DFT results

o-HfO2 [Pca2_1, #29], V_O, O site surrounded by 4 Hf atoms averaging 2.18 Å away, m_tot(q = 0) = 0 μB, m_tot(q = -1) = 1 μB by DFT-r2SCAN (remark: from an extrapolated curve; such barriers missed their lab check, and real ones can be far lower) → classical electron capture barrier at charge 0 from the configuration coordinate diagram 0.02 eV, Marcus electron-capture barrier, q = 0 0.03 eV